At the rev-vdW-DF2 level, CC(O)CHC(O)O(ads) → OC(O)CHCO(ads) + C(ads) on Rh(100) (remark: not checked against measurements) shows a reaction energy (each species adsorbed separately) of -1.00 eV.
According to RPBE//rev-vdW-DF2, Al(CH<sub>3</sub>)<sub>2</sub>Cl<sub>2</sub>* dissociation to Al(CH<sub>3</sub>)<sub>2</sub>Cl* + Cl* on the (110) face of Al-terminated D0₂₃ (ZrAl3-type) ZrAl<sub>3</sub> has an activation barrier from the adsorbed reactant of 0.60 eV.
At the DFT (r2SCAN) level, an O self-interstitial complexed with Ga at the Al position in alpha-Al<sub>2</sub>O<sub>3</sub> [R-3c, No. 167] (in its lowest form at each charge) (remark: not checked against measurements) shows a relaxation volume (charge -2, Fermi level at the valence band top) of 14.0 Å³, a relaxation volume (charge -2, Fermi level at the conduction band bottom) of -1.9 Å³, a slope of the formation energy with tensile biaxial strain in the (001) plane (charge -2, Fermi level at the valence band top) of -592 meV/%, a slope of the formation energy with tensile strain under uniaxial stress along [100] (charge -2, Fermi level at the valence band top, minimum over orientations) of -224 meV/% and a slope of the formation energy with tensile strain under uniaxial stress along [100] (charge -2, Fermi level at the valence band top, maximum over orientations) of -193 meV/%.
According to rev-vdW-DF2, the reaction Al(N(CH3)2)* + H* → Al* + HN(CH3)2* on Al/Cu-terminated θ-CuAl2(101) (remark: the saddle is only one stage's, and another may be higher; DFT didn't follow the whole path) has a Al-N distance in the transition state (breaking bond) of 1.89 Å, a N-H distance in the transition state (forming bond) of 1.59 Å, a magnitude of the transition state's imaginary frequency (rigid slab) of 1087 cm-1, a net Bader charge on the adsorbate in the transition state of 0.13 e and a zero-point correction to the forward barrier of -0.09 eV.